First-principles data

According to harmonic transition-state theory on optB88-vdW//rev-vdW-DF2, the reaction cyclo[CH2CHCHCHCHCH]* → C6H6* + H* on Si-terminated C54-TiSi2(111) (remark: the same calculation in rev-vdW-DF2 missed its lab check on barriers) has a log10 of the forward rate constant in s⁻¹ at 200 °C of 9.3, a log10 of the forward rate constant in s⁻¹ at 300 °C of 10.1, a log10 of the forward rate constant in s⁻¹ at 400 °C of 10.6 and a log10(k_rev/s⁻¹) at 300 °C, per site at unit coverages of 2.6.

At the harmonic transition-state theory on RPBE//rev-vdW-DF2 level, the reaction MoO(CH3)* → MoO* + CH3* on Mo(110) shows a log10 of the forward rate constant in s⁻¹ at 200 °C of 7.8, a log10 of the forward rate constant in s⁻¹ at 300 °C of 8.6, a log10 of the forward rate constant in s⁻¹ at 400 °C of 9.2 and a log10(k_rev/s⁻¹) at 300 °C, per site at unit coverages of 10.0.

According to harmonic transition-state theory on optB88-vdW//rev-vdW-DF2, CHCCHCC(ads) → CCHCC(ads) + CH(ads) on Ru(0001) (remark: the same calculation in rev-vdW-DF2 missed its lab check on barriers) has a log10 of the forward rate constant in s⁻¹ at 200 °C of 0.6, a log10 of the forward rate constant in s⁻¹ at 300 °C of 2.9, a log10 of the forward rate constant in s⁻¹ at 400 °C of 4.4 and a log10(k_rev/s⁻¹) at 300 °C, per site at unit coverages of 2.8.

According to harmonic transition-state theory on rev-vdW-DF2, CH₂CNCH_ads → CH₂CNC_ads + H_ads on aluminum-terminated RuAl(100) (remark: this method missed its lab check on barriers; the program warned about an electronic state; the barrier may be far too high, as the path may not begin at the reactant's lowest pose) has a log10 of the forward rate constant in s⁻¹ at 200 °C of 0.0, a log10 of the forward rate constant in s⁻¹ at 300 °C of 2.5, a log10 of the forward rate constant in s⁻¹ at 400 °C of 4.2 and a log10(k_rev/s⁻¹) at 300 °C, per site at unit coverages of 8.1.

According to harmonic transition-state theory on optB88-vdW//rev-vdW-DF2, the reaction Mo(N(CH3)2)4* → Mo(CH3NCH2)(N(CH3)2)3* + H* on Si-terminated tetragonal MoSi2(112) (remark: the same calculation in rev-vdW-DF2 missed its lab check on barriers) has a log10 of the forward rate constant in s⁻¹ at 200 °C of 0.8, a log10 of the forward rate constant in s⁻¹ at 300 °C of 2.9, a log10 of the forward rate constant in s⁻¹ at 400 °C of 4.4, a log10(k_rev/s⁻¹) at 300 °C, per site at unit coverages of -9.5 and a log10 of the reactive sticking probability at 300 °C of -1.4.

According to harmonic transition-state theory on rev-vdW-DF2, the reaction Ir(EtCp)* → Ir(cyclo[C(CHCH3)CHCHCHCH])* + H* on Ir(211) (remark: this method missed its lab check on barriers) has a log10 of the forward rate constant in s⁻¹ at 200 °C of 8.2, a log10 of the forward rate constant in s⁻¹ at 300 °C of 9.0, a log10 of the forward rate constant in s⁻¹ at 400 °C of 9.6 and a log10(k_rev/s⁻¹) at 300 °C, per site at unit coverages of 0.6.

According to harmonic transition-state theory on rev-vdW-DF2, the surface reaction C₂H₅(ads) + O(ads) → C₂H₄(ads) + OH(ads) on W(110) (remark: this method missed its lab check on barriers) has a log10 of the forward rate constant in s⁻¹ at 200 °C, per site at unit coverages of 0.7, a log10 of the forward rate constant in s⁻¹ at 300 °C, per site at unit coverages of 2.9, a log10 of the forward rate constant in s⁻¹ at 400 °C, per site at unit coverages of 4.4 and a log10(k_rev/s⁻¹) at 300 °C, per site at unit coverages of 8.3.

According to harmonic transition-state theory on r²SCAN+rVV10//rev-vdW-DF2, C6* chain formation from the C6* ring on silicon-terminated NbSi₂(10-12) (chain-C6: a chain of bare carbon atoms, ring-C6: a ring of bare carbon atoms) (remark: the same calculation in rev-vdW-DF2 missed its lab check on barriers; the surface itself rearranges) has a log10 of the forward rate constant in s⁻¹ at 200 °C of 8.7, a log10 of the forward rate constant in s⁻¹ at 300 °C of 9.6, a log10 of the forward rate constant in s⁻¹ at 400 °C of 10.2 and a 300 °C reverse rate constant, log10(k/s⁻¹) of 1.2.

According to harmonic transition-state theory on optB88-vdW//rev-vdW-DF2, CCCHCHO(ads) → CHCHCC(ads) + O(ads) on the Cu(111) surface (remark: the same calculation in rev-vdW-DF2 missed its lab check on barriers) has a log10 of the forward rate constant in s⁻¹ at 200 °C of -6.2, a log10 of the forward rate constant in s⁻¹ at 300 °C of -3.0, a log10 of the forward rate constant in s⁻¹ at 400 °C of -0.8 and a log10(k_rev/s⁻¹) at 300 °C, per site at unit coverages of 5.8.

According to harmonic transition-state theory on RPBE//rev-vdW-DF2, the reaction SiCl2* → SiCl* + Cl* on Rh(111) precovered with 15.9 Si per nm² (1.01 nm² cell) has a log10 of the forward rate constant in s⁻¹ at 200 °C of 7.5, a log10 of the forward rate constant in s⁻¹ at 300 °C of 8.3, a log10 of the forward rate constant in s⁻¹ at 400 °C of 8.9, a log10(k_rev/s⁻¹) at 300 °C, per site at unit coverages of 10.6 and a log10 of the reactive sticking probability at 300 °C of -0.1.

At the harmonic transition-state theory on RPBE//rev-vdW-DF2 level, MoO₂I₂_ads → MoO₂I_ads + I_ads on silicon-terminated Mo₃Si(110) (remark: it probably has a faster way to split) shows a log10 of the forward rate constant in s⁻¹ at 200 °C of 9.7, a log10 of the forward rate constant in s⁻¹ at 300 °C of 10.3, a log10 of the forward rate constant in s⁻¹ at 400 °C of 10.7, a log10(k_rev/s⁻¹) at 300 °C, per site at unit coverages of 7.7 and a log10 of the reactive sticking probability at 300 °C of 0.0.

At the harmonic transition-state theory on r²SCAN+rVV10//rev-vdW-DF2 level, the reaction Al(CH3CH(CH2)CH3)3I* + TiI3* → Al(CH3CH(CH2)CH3)2I* + Ti(CH3CH(CH2)CH3)I3* on Al-terminated γ-TiAl(110) (remark: the same calculation in rev-vdW-DF2 missed its lab check on barriers; the energy of spin polarization is rev-vdW-DF2's; the slab's lower magnetic state isn't used) shows a log10 of the forward rate constant in s⁻¹ at 200 °C, per site at unit coverages of -0.8, a log10 of the forward rate constant in s⁻¹ at 300 °C, per site at unit coverages of 1.4, a log10 of the forward rate constant in s⁻¹ at 400 °C, per site at unit coverages of 2.9 and a log10(k_rev/s⁻¹) at 300 °C, per site at unit coverages of -1.2.

According to harmonic transition-state theory on rev-vdW-DF2, the elementary step Al(CH₃)₂Cl* + RhCl(CO)₂* → Al(CH₃)₂Cl₂* + Rh(CO)₂* on Al/Rh-terminated RhAl(110) (remark: this method missed its lab check on barriers; close to its periodic image, so may depend on the cell's size; only an estimate, as no saddle converged; further bonds break past the saddle) has a log10 of the forward rate constant in s⁻¹ at 200 °C, per site at unit coverages of 5.4, a log10 of the forward rate constant in s⁻¹ at 300 °C, per site at unit coverages of 6.6, a log10 of the forward rate constant in s⁻¹ at 400 °C, per site at unit coverages of 7.4 and a log10(k_rev/s⁻¹) at 300 °C, per site at unit coverages of 2.6.